{"formula": "(001)-oriented TaRh2 surface", "sg": "Cmcm, #63", "case": "3.9 Å thick film", "xc": "DFT-LDA", "vacuum work function [eV]": 4.8}
{"formula": "(100)-oriented tetragonal Heusler FeRh2Sn surface", "case": "6.1 Å thick film", "xc": "r2SCAN meta-GGA", "magnetic moment per atom [μB/atom]": 1.0}
{"formula": "LiNbO3-type ZnTiO3", "sg": "R3c", "case": "Ru substituting for Zn, 1 in 8", "xc": "MACE-MPA-0 (machine-learned potential)", "substitutional energy [eV]": 2.5}
{"formula": "(100)-oriented Sr2GaNbO6 surface", "sg": "I4/m, #87", "case": "8.3 Å thick film", "xc": "DFT (PBEsol)", "electron affinity χ [eV]": 2.9}
{"formula": "(100)-oriented PdAl3 surface", "sg": "Pnma, #62", "case": "16.8 Å thick film", "xc": "r2SCAN meta-GGA", "mean NN distance [Å]": 2.508, "film thickness (nucleus to nucleus) [Å]": 15.00, "separation of the closest pair of atoms [Å]": 2.426}
{"formula": "Nb3TeCl7", "case": "2D sheet", "xc": "HSE06 hybrid DFT", "remark": "doubtful", "electron affinity χ [eV]": 4.4}
{"formula": "(11-20)-oriented Ca2Ni3CuSi2 surface", "sg": "P3m1, #156", "case": "7.9 Å thick film", "xc": "DFT (PBEsol)", "specific surface energy [J/m^2]": 1.6}
{"formula": "ordered TiRu2Sn0.75Ge0.25", "sg": "Pm-3m, #221", "xc": "SOGGA", "remark": "doubtful: it includes the strain energy of another functional's geometry", "E_f [eV per atom]": -0.6}
{"formula": "La2Pd6Al", "case": "(10-10)-oriented slab, around 10 Å in thickness, indices relative to the ordered structure's axes, outermost La exchanged for Y", "xc": "r2SCAN meta-GGA", "D(E) averaged from about 0.2 eV below to about 0.2 eV above EF [states/eV per atom]": 0.392}
{"formula": "Cd3Pb2Sn3S8", "sg": "Pmm2, #25", "xc": "SCAN+rVV10", "computed energy gap [eV]": 0.0}
{"formula": "CaCrF5", "sg": "C2/c", "case": "Y substituting for Ca, 1 in 4", "xc": "DD-RSH-CAM", "computed largest gap near EF [eV]": 5.412, "computed E_LUMO − E_HOMO [eV]": 2.215, "total magnetic moment per cell [Bohr magnetons]": 13, "largest on-site spin moment [Bohr magnetons]": 3.004}
{"formula": "cubic BAs", "case": "Co-for-B substitution, 1 out of 27", "xc": "r2SCAN meta-GGA", "total magnetic moment per cell [Bohr magnetons]": 2, "largest on-site spin moment [Bohr magnetons]": 1.534}
{"formula": "Os2SiGe", "sg": "P21", "xc": "HSE06 hybrid DFT", "theoretical density [g/cm³]": 14.27, "mean NN distance [Å]": 2.397, "a [Å]": 4.808, "lattice parameter b [Å]": 4.820, "lattice parameter c [Å]": 4.831, "β (conventional cell) [deg]": 91.13}
{"formula": "(110)-oriented Y3Ag2In surface", "sg": "P4/mmm, #123", "case": "5.1 Å thick film", "xc": "r2SCAN+SOC", "remark": "doubtful: it includes the strain energy of another functional's geometry", "specific surface energy [J/m^2]": 1.1}
{"formula": "ordered W0.8Mo0.2S2", "sg": "R3m, #160", "case": "neutral S vacancy defect (site 8 of 10), 45-atom host supercell, chemical potentials taken from the elemental phases", "xc": "rVV10", "E_form [eV]": 3.2}
{"formula": "Y4AgZn", "sg": "P4/mmm, #123", "xc": "HSE06 hybrid DFT", "computed energy gap [eV]": 0.0}
{"formula": "ZrS", "sg": "P4/nmm, #129", "xc": "DFT-LDA", "D(E) averaged from about 0.4 eV below to about 0.4 eV above EF [states/eV per atom]": 0.633}
{"formula": "CaAu4Ag2", "sg": "I4/mmm", "case": "neutral Ag interstitial, 28-atom cell", "xc": "HSE06 hybrid DFT", "D(E) averaged from about 0.4 eV below to about 0.4 eV above EF [states/eV per atom]": 0.251}
{"formula": "In4Ga3P6As", "sg": "Imm2, #44", "case": "S-for-P substitution (site 6 of 6), 1 out of 12", "xc": "r2SCAN+SOC", "remark": "doubtful: it includes the strain energy of another functional's geometry", "substitutional energy [eV]": 0.4}
{"formula": "cuprite (Cu2O)", "xc": "DFT (PBEsol)", "E_f [eV per atom]": -0.4, "expt.": "formation enthalpy = -171 kJ/mol, or -0.591 eV/atom (cubic)"}
{"formula": "Cu2GeTe3", "sg": "Cm, #8", "xc": "r2SCAN meta-GGA", "a [Å]": 7.316, "lattice parameter b [Å]": 12.65, "lattice parameter c [Å]": 4.295, "theoretical density [g/cm³]": 6.013, "mean NN distance [Å]": 2.565, "mean Ge–neighbor distance (4 nearest neighbors) [Å]": 2.664, "expt.": "Cu2GeTe3 (ZnS type): density = 6.11 g/cm³ (X-ray)"}
{"formula": "Hf3Zr3CoIn2", "sg": "P-62m, #189", "xc": "r2SCAN meta-GGA", "atomic volume [Å³ per atom]": 21}
{"formula": "Pt5Cu3", "sg": "R-3m, #166", "case": "neutral Pt vacancy defect (site 2 of 3), simulation box of 32 atoms", "xc": "WC", "D(E) averaged from about 0.4 eV below to about 0.4 eV above EF [states/eV per atom]": 0.736}
{"formula": "(101)-oriented BaMgBiH surface", "sg": "P4/nmm, #129", "case": "8.4 Å thick film", "xc": "MS-B86bl", "remark": "doubtful: it includes the strain energy of another functional's geometry", "specific surface energy [J/m^2]": 0.5}